According to DFT-PBEsol, Mn cluster with 5 atoms on Ta(110) (lowest form found, unreacted with the surface) (remark: the same calculation in r2SCAN+rVV10 missed its lab check; its magnetic state differs between methods) has a per-atom dissociation energy of the supported cluster into isolated adatoms of 0.24 eV, a ΔE for detaching one adatom to infinite separation on the surface of 0.43 eV, a per-atom atomisation energy of the adsorbed cluster into gas-phase atoms, leaving the clean slab of 4.05 eV and an energy to split into supported clusters of 3 and 2 atoms of 0.50 eV.
At the DFT-PBEsol level, a 5-atom Mg cluster on bare TiN(100) (lowest form found, unreacted with the surface) (remark: the same calculation in r2SCAN+rVV10 missed its lab check; a larger cell may hold a lower, longer shape; the flat form may be barely stable, or a saddle) shows a per-atom dissociation energy of the supported cluster into isolated adatoms of 0.62 eV, a ΔE for detaching one adatom to infinite separation on the surface of 0.63 eV, an E/atom above the bulk metal of 0.38 eV, a per-atom atomisation energy of the adsorbed cluster into gas-phase atoms, leaving the clean slab of 1.34 eV and an energy to split into supported clusters of 3 and 2 atoms of 1.19 eV.
At the HSE06+D3(BJ)//r2SCAN+rVV10 level, tin cluster (n = 4) on a monolayer MoSe2 support (lowest form found, unreacted with the surface) (remark: the same calculation in r2SCAN+rVV10 missed its lab check; a much lower form may have been missed; the heaped form may be barely stable, or a saddle; the flat form isn't level) shows a per-atom dissociation energy of the supported cluster into isolated adatoms of 1.35 eV, a per-atom atomisation energy of the adsorbed cluster into gas-phase atoms, leaving the clean slab of 2.68 eV and an energy to split into supported clusters of 2 and 2 atoms of 2.15 eV.
According to DFT-PBEsol, a 2-atom Au cluster on the β-Si3N4(10-10) surface terminated by 4.5 NH2 and 4.5 NH per nm² (lowest form found, unreacted with the surface) (remark: the same calculation in r2SCAN+rVV10 missed its lab check; may include a change of the surface itself) has a per-atom dissociation energy of the supported cluster into isolated adatoms of 1.43 eV, a ΔE for detaching one adatom to infinite separation on the surface of 2.85 eV, an E/atom above the bulk metal of 1.09 eV and a per-atom atomisation energy of the adsorbed cluster into gas-phase atoms, leaving the clean slab of 2.65 eV.
According to rev-vdW-DF2, a 2-atom cluster of magnesium on an α-cristobalite SiO2(101) slab terminated with 4.9 single silanols nm⁻² (lowest form found, unreacted with the surface) (remark: the same calculation in r2SCAN+rVV10 missed its lab check) has a per-atom dissociation energy of the supported cluster into isolated adatoms of 0.05 eV, a ΔE for detaching one adatom to infinite separation on the surface of 0.10 eV, an E/atom above the bulk metal of 1.16 eV and a per-atom atomisation energy of the adsorbed cluster into gas-phase atoms, leaving the clean slab of 0.22 eV.
At the RPBE level, a 3-atom Sn cluster on bare RuO2(110) (lowest form found, unreacted with the surface) (remark: the same calculation in r2SCAN+rVV10 missed its lab check; the slab's magnetism may be an artefact) shows a per-atom dissociation energy of the supported cluster into isolated adatoms of -0.26 eV and a per-atom atomisation energy of the adsorbed cluster into gas-phase atoms, leaving the clean slab of 3.03 eV.
According to RPBE, a 4-atom Ni cluster on bare TaC(100) (lowest form found, unreacted with the surface) (remark: the same calculation in r2SCAN+rVV10 missed its lab check) has a per-atom dissociation energy of the supported cluster into isolated adatoms of 0.67 eV, a ΔE for detaching one adatom to infinite separation on the surface of 1.00 eV, an E/atom above the bulk metal of 0.47 eV, a per-atom atomisation energy of the adsorbed cluster into gas-phase atoms, leaving the clean slab of 3.66 eV and an energy to split into supported clusters of 2 and 2 atoms of 0.84 eV.
At the DFT-PBEsol level, a cluster of 5 rhenium atoms on an octahedrally coordinated (1T) PtSe2 monolayer (lowest form found, unreacted with the surface) (remark: the same calculation in r2SCAN+rVV10 missed its lab check; rests on an intact structure that is metastable against reacting with the surface) shows a per-atom dissociation energy of the supported cluster into isolated adatoms of 2.53 eV, an E/atom above the bulk metal of 3.25 eV, a per-atom atomisation energy of the adsorbed cluster into gas-phase atoms, leaving the clean slab of 5.54 eV and an energy to split into supported clusters of 3 and 2 atoms of 5.02 eV.
At the DFT-PBEsol level, a 2-atom Nb cluster on bare WC(0001), ending in W (lowest form found, unreacted with the surface) (remark: the same calculation in r2SCAN+rVV10 missed its lab check) shows a per-atom dissociation energy of the supported cluster into isolated adatoms of 0.33 eV, a ΔE for detaching one adatom to infinite separation on the surface of 0.67 eV and an E/atom above the bulk metal of 0.89 eV.
At the rev-vdW-DF2 level, a 6-atom Co cluster on monolayer MoTe2 (lowest form found, unreacted with the surface) (remark: the same calculation in r2SCAN+rVV10 missed its lab check; an atom lies within the surface; includes the cost of raising sunken adatoms to the surface; a larger cell may hold a lower, longer shape; rests on an intact structure that is metastable against reacting with the surface) shows a per-atom dissociation energy of the supported cluster into isolated adatoms of -0.57 eV and a ΔE for detaching one adatom to infinite separation on the surface of -0.38 eV.
At the r2SCAN+rVV10 level, Mg_3/Si(100)-p(2×2), clean, asymmetric dimers (lowest form found, unreacted with the surface) (remark: this method missed its lab check; may include a change of the surface itself) shows a per-atom dissociation energy of the supported cluster into isolated adatoms of -0.17 eV and a ΔE for detaching one adatom to infinite separation on the surface of -0.36 eV.
At the r2SCAN+rVV10 level, Sb_6 on bare CoSi2(111) terminated by a Si-Co-Si trilayer (lowest form found, unreacted with the surface) (remark: this method missed its lab check; a larger cell may hold a lower, longer shape) shows a per-atom dissociation energy of the supported cluster into isolated adatoms of -0.59 eV, a ΔE for detaching one adatom to infinite separation on the surface of -1.52 eV, a per-atom atomisation energy of the adsorbed cluster into gas-phase atoms, leaving the clean slab of 3.42 eV, an energy to split into supported clusters of 4 and 2 atoms of -1.97 eV and an energy to split into supported clusters of 3 and 3 atoms of -2.48 eV.
According to DFT-PBEsol, a 4-atom Pd cluster on W(110), with half a layer of O in threefold hollows (2×1) (lowest form found, unreacted with the surface) (remark: the same calculation in r2SCAN+rVV10 missed its lab check; a larger cell may hold a lower, longer shape; rests on an intact structure that is metastable against reacting with the surface) has a per-atom dissociation energy of the supported cluster into isolated adatoms of -0.25 eV, a ΔE for detaching one adatom to infinite separation on the surface of -1.45 eV, an E/atom above the bulk metal of 0.50 eV, a per-atom atomisation energy of the adsorbed cluster into gas-phase atoms, leaving the clean slab of 3.95 eV and an energy to split into supported clusters of 2 and 2 atoms of -1.33 eV.
According to HSE06+D3(BJ)//r2SCAN+rVV10, tantalum cluster (n = 4) on a monolayer WS2 support (lowest form found, unreacted with the surface) (remark: the same calculation in r2SCAN+rVV10 missed its lab check; the intact adatom is only metastable; rests on an intact structure that is metastable against reacting with the surface; the program warned about an electronic state) has a per-atom dissociation energy of the supported cluster into isolated adatoms of 2.80 eV.
At the r2SCAN+rVV10 level, an adsorbed 2-atom Ir cluster on hydroxylated monoclinic-phase HfO2(-111) carrying 2.3 terminal and 2.3 bridging OH per nm² (lowest form found, including any reaction with the surface) (remark: this method missed its lab check; it reacts with the surface, and a lower structure may well be missing) shows a per-atom dissociation energy of the supported cluster into isolated adatoms of 0.31 eV and an E/atom above the bulk metal of 3.08 eV.
At the r2SCAN+rVV10 level, a 4-atom iron cluster supported on the bare (10-10) surface of wurtzite ZnO (lowest form found, unreacted with the surface) (remark: this method missed its lab check; the flat form isn't level) shows a per-atom dissociation energy of the supported cluster into isolated adatoms of 0.59 eV, an E/atom above the bulk metal of 1.66 eV and a per-atom atomisation energy of the adsorbed cluster into gas-phase atoms, leaving the clean slab of 3.22 eV.